Computed values

| compound | space group | case | functional | remark | result |
|---|---|---|---|---|---|
| Ge | P63/mmc | Zr on Ge's site at the I3 (T2) stacking fault on (0001), charge 0 | HSE06 on r2SCAN geometries (VASP) | not checked against measurements; a lower structure may be missing | segregation energy at the site closest to the fault plane (negative = bound) 0.337 eV; ΔE_seg (most favorable site near the fault, negative = segregation favored) -0.005 eV |
| Au | Fm-3m | interstitial B at the intrinsic stacking fault on (111) | RPBE on rescaled r2SCAN geometries (VASP) | not checked against measurements | segregation energy for the most stable site in the planar fault, with negative values meaning binding -0.278 eV |
| Nb substituting for one Si atom in the top layer of the Co/Si-terminated CoSi(100) surface | - | - | BEEF-vdW on rescaled rev-vdW-DF2 geometries | the same calculation in rev-vdW-DF2 missed its lab check on pure metals | segregation energy relative to the equivalent site 4.4 Å below the surface (negative if this site is favored) -0.39 eV |
| NiAl | #221 | copper on a nickel site at an antiphase domain boundary lying on (112), one half-crystal displaced by 1/2[11-1] relative to the other | PBEsol on r2SCAN geometries | not checked against measurements | segregation energy at the site closest to the fault plane (negative = bound) -0.274 eV |
| Al3Sc | #221 | Al-site Co at the (111) superlattice intrinsic stacking fault, one half-crystal displaced by 1/3[-1-12] relative to the other | r²SCAN | not checked against measurements | segregation energy at the site closest to the fault plane (negative = bound) -0.241 eV; change in fault energy per 1% of sites, estimated for a dilute random solid solution -7.8 mJ/m² |
| Cu | #225 | platinum on the copper sublattice at the γ_us configuration for (111) slip by 1/6[11-2] | r²SCAN | not checked against measurements | segregation energy at the site closest to the fault plane (negative = bound) -0.027 eV; change in fault energy per 1% of sites, estimated for a dilute random solid solution -0.8 mJ/m² |
| GaAs | #216 | Cu occupying an interstitial site at an APB on the (110) plane, laterally displaced from the ideal structure, net charge +1 e (e > 0) | HSE06 on r2SCAN geometries (VASP) | not checked against measurements | segregation energy for the most stable site in the planar fault, with negative values meaning binding -0.045 eV |
| Ru | #225 | rhodium on a ruthenium site at a coherent twin boundary (CTB) on (111) | PBEsol on r2SCAN geometries | not checked against measurements | segregation energy at the site closest to the fault plane (negative = bound) 0.139 eV; ΔE_seg (most favorable site near the fault, negative = segregation favored) -0.025 eV |
| Ir | #225 | tantalum on an iridium site at a coherent twin boundary (CTB) on (111) | r²SCAN | not checked against measurements; the reference site may not be converged | segregation energy at the site closest to the fault plane (negative = bound) -0.101 eV; ΔE_seg (most favorable site near the fault, negative = segregation favored) -0.173 eV |
| Al | #225 | magnesium on an aluminum site at a coherent twin boundary (CTB) on (111) | RPBE on rescaled r2SCAN geometries (VASP) | not checked against measurements | segregation energy at the site closest to the fault plane (negative = bound) 0.009 eV; ΔE_seg (most favorable site near the fault, negative = segregation favored) -0.028 eV |
| W | #229 | gallium on the tungsten sublattice at the γ_us configuration for (110) slip by 1/2[1-11] | RPBE on r2SCAN geometries | not checked against measurements | segregation energy at the site closest to the fault plane (negative = bound) -0.739 eV |
| SiC | F-43m | Al on Si's site at the intrinsic stacking fault on (111), charge -1 | PBEsol on rescaled r2SCAN geometries (VASP) | not checked against measurements; uncertain by about 0.01 eV from the potential step across the fault | dopant segregation energy at the site closest to the fault plane, taken from the side of the polar fault with the lower dopant energy, negative values meaning segregation is favored 0.043 eV; dopant segregation energy at the most favorable site near the fault, taken from the side of the polar fault with the lower dopant energy, negative values meaning segregation is favored -0.030 eV |
| single Mo-for-Sc substitution in the terminating Sc plane of ScSi(010) | - | axes c < a < b | RPBE on rescaled rev-vdW-DF2 geometries | the same calculation in rev-vdW-DF2 missed its lab check on pure metals; reference state: run without spin, though it may be magnetic | segregation energy relative to the equivalent site 4.8 Å below the surface (negative if this site is favored) 0.24 eV |
| TiSi2 | #70 | germanium on the titanium sublattice at the (001) stacking fault, R = 1/4[110], b < a < c setting | RPBE on r2SCAN geometries | not checked against measurements | segregation energy at the site closest to the fault plane (negative = bound) -0.233 eV; ΔE_seg (most favorable site near the fault, negative = segregation favored) -0.244 eV |
| F_Ni in δ-Ni2Si(100) (Ni-terminated, 0.7 Å below the surface) | - | lattice parameters b < a < c, F moves off the lattice site on relaxation | RPBE on rescaled rev-vdW-DF2 geometries | the same calculation in rev-vdW-DF2 missed its lab check on pure metals | segregation energy relative to the equivalent site 3.8 Å below the surface (negative if this site is favored) -3.14 eV |
| AlN | #216 | N-site Se at the (111) ISF, charge state +1 | r2SCAN (VASP) | not checked against measurements; uncertain by about 0.02 eV from the potential step across the fault | dopant segregation energy at the site closest to the fault plane, taken from the side of the polar fault with the lower dopant energy, negative values meaning segregation is favored 0.548 eV; dopant segregation energy at the most favorable site near the fault, taken from the side of the polar fault with the lower dopant energy, negative values meaning segregation is favored -0.123 eV |